{"formula": "MoFeIr2", "sg": "I-4m2", "xc": "hybrid DFT (HSE06)", "V/N [Å3/atom]": 13}